HSE run on tetragonal hafnium(IV) silicate [I4₁/amd], F_O center, charge-state-specific ground-state geometry (remark: not checked against measurements) finished: relaxation volume (charge +1, Fermi level at the valence band top) = 1.2 Å³, relaxation volume (charge +1, Fermi level at the conduction band bottom) = 5.1 Å³, slope of the formation energy with tensile biaxial strain in the (001) plane (charge +1, Fermi level at the valence band top) = -19 meV/%, slope of the formation energy with tensile strain under uniaxial stress along [100] (charge +1, Fermi level at the valence band top, minimum over orientations) = -40 meV/%, slope of the formation energy with tensile strain under uniaxial stress along [100] (charge +1, Fermi level at the valence band top, maximum over orientations) = 21 meV/%
RPBE//r2SCAN+rVV10 run on otherwise H-saturated Si(001)(2×1) containing rebonded SB steps, reaction Si3H8(g) → Si3H7* + H* (dissociative adsorption) at two neighbouring rebonded atoms at a step's foot (bare Si and bare Si), surface supercell of 4.73 nm² (remark: not checked against measurements) finished: adsorption energy before reaction (negative if bound) = 0.24 eV, reaction energy (from the separated reactants to the product) = -1.83 eV